DFT results

Calculations on AlTe (P-3m1) (carriers: electrons) with PBEsol, with the gap widened to HSE06's yield an electronic part of the relative permittivity after widening the bandgap to that of HSE06 of 7.2 and a static dielectric constant with the band gap corrected to the HSE06 value of 8.8.

Calculations on CdBeTe2 (P-4m2) (carriers: holes) with PBEsol, with the gap widened to HSE06's yield an electronic part of the relative permittivity after widening the bandgap to that of HSE06 of 7.0 and a static dielectric constant with the band gap corrected to the HSE06 value of 9.7.

With PBEsol, with the gap widened to HSE06's, we obtain for KSnSb (P63mc) (carriers: electrons) an electronic part of the relative permittivity after widening the bandgap to that of HSE06 of 10.9 and a static dielectric constant with the band gap corrected to the HSE06 value of 13.6.

Calculations on CuHgZnAlS4 (I-4) (carriers: electrons) with PBEsol, with the gap widened to HSE06's yield an electronic part of the relative permittivity after widening the bandgap to that of HSE06 of 6.1 and a static dielectric constant with the band gap corrected to the HSE06 value of 10.1.

With PBEsol, with the gap widened to HSE06's, we obtain for Ga4TeSe3 (P3m1) (carriers: holes) an electronic part of the relative permittivity after widening the bandgap to that of HSE06 of 7.2 and a static dielectric constant with the band gap corrected to the HSE06 value of 9.2.

With PBEsol, with the gap widened to HSE06's, we obtain for CuAlS2 (Pmc21) (carriers: electrons) an electronic part of the relative permittivity after widening the bandgap to that of HSE06 of 5.6 and a static dielectric constant with the band gap corrected to the HSE06 value of 7.6.

Calculations on ScGa3O6 (R3) (carriers: electrons) with PBEsol, with the gap widened to HSE06's yield an electronic part of the relative permittivity after widening the bandgap to that of HSE06 of 4.0 and a static dielectric constant with the band gap corrected to the HSE06 value of 16.7.

Calculations on CdAl3As3Se (R3m) (carriers: electrons) with PBEsol, with the gap widened to HSE06's yield an electronic part of the relative permittivity after widening the bandgap to that of HSE06 of 8.1 and a static dielectric constant with the band gap corrected to the HSE06 value of 10.7.